Ni2SO (P4/mmm) by PBE (remark: doubtful) => elastic Debye temperature 408.5 K
HfTaCSn (#25), lattice fixed to that of GeTaCSn by PBE => density of states within about 0.2 eV of the Fermi level 0.953 states/eV per atom, mean Fermi velocity 2.579 10⁵ m/s
CdB2HfO6 (R-3), at 3 GPa by AM05 => theoretical band gap 4.12 eV
AgMo3 (P4/mmm) by PET-MAD-S 1.6 (machine-learned potential) (remark: doubtful: it relaxed to a cell whose proportions differ from the given one's by over 8%) => volume 16.2 Å³/atom